Computed values

Calculations on neutral H_i in AgIn4AlSe8 (space group P-42m) (28 atoms/cell) with PBEsol+D3 yield a theoretical largest gap near EF of 0.307 eV and a theoretical occupied-unoccupied gap of 0.000 eV. With HSE03, we obtain for the ScRhAs(10-10) surface (space group P-62m) (17.0 Å slab) (remark: doubtful: it includes the strain energy of another functional's geometry) a surface energy of 1.65 J/m2. With DFT-r2SCAN, we obtain for Sb_S (next to 1 Be and 3 Zn) in BeCdZn2S4 (space group R3m) (1 in every 16 substituted) a ΔE_sub of 3.76 eV. With r²SCAN-L, we obtain for antiperovskite Ti3AlC a theoretical energy gap of 0.00 eV. Calculations on the KMnF4(010) surface (space group P2_1/c) (11.5 Å slab) with DFT-HSE06 yield a theoretical energy gap of 4.07 eV. Calculations on the (110) surface of Cs2NaScH6 (space group Fm-3m) (6.3 Å film) with DFT-PBEsol yield an E_vac − E_CBM of 1.78 eV. Calculations on Ba2SrAg (space group R3m) with DFT (LDA) yield an electronic density of states near the Fermi level (within about 0.2 eV) of 1.209 states/eV per atom and a Fermi-surface average of vF of 2.348 10⁵ m/s. With DFT-PBEsol, we obtain for Al4PAs3 (space group R3m) a theoretical largest gap near EF of 1.264 eV and a theoretical occupied-unoccupied gap of 1.264 eV. With r²SCAN+SOC, we obtain for the BaMgAuZn(11-20) surface (space group R3m) (9.4 Å slab) a workfunction of 3.08 eV. With MACE-MPA-0 (machine-learned potential), we obtain for the Hf2VCN2(11-20) surface (space group P3m1) (6.3 Å slab) a surface energy of 2.35 J/m2. With DFT-PBEsol, we obtain for In2Ga2P3Sb (space group Cm) a V/N of 24.8 Å3/atom. With PBEsol+U, we obtain for In_Sr (12-fold site) in Ruddlesden–Popper Sr3Ti2O7 (space group I4/mmm) (1 in every 6 substituted) (remark: doubtful) a total spin magnetic moment of the cell of 0.375 μB and a largest atomic spin magnetic moment of 0.187 μB. With DFT-PBEsol, we obtain for the TaCo2B4(100) surface (space group Immm) (7.6 Å slab) a surface energy of 3.53 J/m2. With DFT-PBEsol, we obtain for the RhCoAl2(110) surface (space group Fm-3m) (16.4 Å slab) a workfunction of 4.97 eV. With DFT (LDA), we obtain for Bi2In2Sb2Te9 (space group C2/m) a theoretical energy gap of 0.00 eV. Calculations on SrCuCo2F8 (space group Cmmm) with DFT-PBEsol yield a formation energy of -2.12 eV per atom.